Calculated properties

With PET-MAD-S 1.6+D3(BJ) (machine-learned potential), we obtain for the rock-salt ILi(110) surface (film thickness 8.4 Å) a surface energy γ of 0.3 J/m².